Zn3NiPt(010) (space group C2/c), thickness t = 13.6 Å
functional: DFT (r2SCAN)
calculated bandgap energy: 0.0 eV

Al2Ga3N3SbAs (space group Cm)
functional: DFT (r2SCAN)
remark: doubtful: the cell and its end members may not have kept one structure
enthalpy of mixing ΔH_mix from the Cm end members Ga3Al2N3As2 and Ga3Al2N3Sb2: 66.76 meV atom⁻¹

Pd5ScSb (space group P4/mmm), neutral Sc on the Pd site (Sc_{Pd}) (10-fold site), supercell of 28 atoms
functional: MN15-L
near-Fermi-level density of states (DOS, window half-width ≈ 0.4 eV): 0.273 states/eV per atom

NbTi(101) (space group P4/nmm), thickness t = 11.6 Å
functional: DFT (PBEsol)
near-Fermi-level density of states (DOS, window half-width ≈ 0.2 eV): 1.603 states/eV per atom

PdNi2 (space group P-3m1), (10-10) surface, 4.5 Å film
functional: hybrid DFT (HSE06)
remark: doubtful
workfunction: 4.4 eV

In3Au4Pd2(001) (space group C2/c), thickness t = 10.2 Å
functional: hybrid DFT (HSE06)
calculated bandgap energy: 0.0 eV

beta-cristobalite-type GeO2 (space group I-42d)
functional: DFT (r2SCAN)
remark: doubtful: two programs disagree under PBEsol
index of refraction n for 193 nm light: 1.934
extinction coefficient κ (λ = 193 nm): 0.532
expt.: GeO2 (quartz, P3121): refractive index = 1.735

CuBSSe (space group I2_12_12_1), Al incorporated on the B sublattice (Al_{B}), 1 of 10 replaced
functional: r2SCAN+rVV10
ΔE_sub: -1.7 eV